formula, space group, case, method, result
Zr2Mn2GaGeC2, P3m1, 2 + 2 superlattice, r2SCAN, mean density of states in a window of roughly ±0.4 eV centred on EF 0.464 states/eV per atom; electron spin polarization in an energy window around EF 6.06 %; maximum local spin moment 3.319 μB
intermetallic ZrPt, Cmcm, -, SG4, mean density of states in a window of roughly ±0.4 eV centred on EF 0.527 states/eV per atom
Ru2CoNi2Al3, R3m, -, LDA, mean density of states in a window of roughly ±0.4 eV centred on EF 0.798 states/eV per atom; electron spin polarization in an energy window around EF -33.40 %; maximum local spin moment 1.511 μB
intermetallic Pd5Pt5Ru2, Pmma, 2 + 2 superlattice, PBEsol, mean density of states in a window of roughly ±0.4 eV centred on EF 1.479 states/eV per atom
intermetallic Ta6WIr5, Cmmm, -, HISS, mean density of states in a window of roughly ±0.4 eV centred on EF 0.599 states/eV per atom
intermetallic Pd2AlSn, P21/c, 2 + 2 superlattice, SOGGA11, mean density of states in a window of roughly ±0.4 eV centred on EF 0.279 states/eV per atom
intermetallic TiNbPd4Al2, P-6m2, 1 + 1 superlattice, PBEsol, mean density of states in a window of roughly ±0.4 eV centred on EF 0.594 states/eV per atom
VAgAu, Cm, 1 + 1 superlattice, HSE06, mean density of states in a window of roughly ±0.4 eV centred on EF 0.301 states/eV per atom
intermetallic MoPtPd, Imm2, -, rSCAN, mean density of states in a window of roughly ±0.4 eV centred on EF 0.622 states/eV per atom
WV4Al, F-43m, -, HSE06, mean density of states in a window of roughly ±0.4 eV centred on EF 0.965 states/eV per atom
IrGe (iridium germanide), Pnma, -, PBEsol, mean density of states in a window of roughly ±0.4 eV centred on EF 0.527 states/eV per atom
RuPtCuAl3, Cmmm, 2 + 2 superlattice, rMS-RPBEl, mean density of states in a window of roughly ±0.4 eV centred on EF 0.302 states/eV per atom